First-principles data

[r2SCAN+rVV10] As2O5 (space group P212121): incompressibility = 98 GPa; vs expt.: bulk modulus 78.1 GPa
[r2SCAN+rVV10] orthorhombic SnBaS₃ (space group Pnma): formation enthalpy = -1.4 eV per atom
[r2SCAN] rhombohedral NbSn₂LuO₆ (space group R3): formation enthalpy = -2.5 eV per atom
[r2SCAN] orthorhombic Zr₂₄Li₁₁N₃₆ (space group Pmmm): total magnetic moment per atom = 0.0 Bohr magnetons per atom
[HSE06 with spin-orbit coupling] trigonal Bi₂SbSe₃ (space group P3̄m1): Eg(HSE06) − Eg(HSE06+SOC) = 0.00 eV
[PBEsol] KCu5Si3 (space group Cmcm), (001) surface: γ_surf = 0.9 J m-2
[r2SCAN] cubic Ni₂V₃Si (space group Fd3̄m): G-modulus = 110 GPa, modulus of elasticity in tension = 278 GPa
[r2SCAN+U+rVV10] monoclinic CuCr₂O₇ (copper(II) dichromate) (space group C2/c): formation enthalpy = -1.4 eV per atom
[r2SCAN+U] triclinic Ge₃Mo₂O₉ (space group P1̄): average volume per atom = 10 Å³/atom
[r2SCAN+rVV10] orthorhombic BiAgK₂ (space group Cmcm): formation enthalpy = -0.4 eV per atom
[r2SCAN] orthorhombic GaI₃ (gallium triiodide) (space group Cmc2₁): mass density = 4.16 g/cm3, energy above the lowest-energy combination of other phases = 19 meV per atom, cohesion energy = 2.21 eV per atom; vs expt.: GaI3 (monoclinic, P21/c): density 4.5 g/cm³ (298 K); GaI3 (phase not stated): cohesive energy 2.15 eV per atom (heats of formation)
[r2SCAN] rhombohedral V₁₇S₃₂ (space group R3m): G-modulus = 32 GPa, modulus of elasticity in tension = 76 GPa
[r2SCAN+rVV10] CuAu-type GaInP₂: total magnetic moment per atom = 0.0 Bohr magnetons per atom
[r2SCAN+rVV10] Li2Ca6NiCu3As6 (space group P-62m), (30-34) surface, no spin: E_vac − EF = 3.7 eV
[r2SCAN+rVV10] MnW16ReS36 (space group Pm): maximum local moment m_max = 2.18 μB, spontaneous magnetization = 0.00 T, energy by which FM order is favored over the best competing order = -2 meV per magnetic atom
[r2SCAN+rVV10] orthorhombic CsBO₂ (cesium metaborate) (space group Pnma): G-modulus = 13 GPa, modulus of elasticity in tension = 36 GPa